Simulation summary

| Crystal | System | Method | Remark | Position of the 5th of 5 absorption peaks at the O K edge [eV] |
|---|---|---|---|---|
| InGaZnO4 quenched into the amorphous state at 270 K ps⁻¹ | O atom (neighbours Zn at 1.93 Å (which has 3 O), Zn at 2.02 Å (4 O), In at 2.10 Å (5 O), In at 2.25 Å (6 O); 2.25 Å from the defect) at an O vacancy (charge +2; the missing O was bonded to 1 In and 3 Zn; nearest metals Zn at 1.9 Å, Zn at 2.1 Å, In at 2.6 Å, Zn at 2.9 Å and Ga at 3.3 Å), 1 eV broadening, energy scale calibrated to ZnO's measured peak | r2SCAN with half a core hole | such values missed their lab check; a learned potential made the glass; includes a lasting rearrangement of the glass | 542.4 |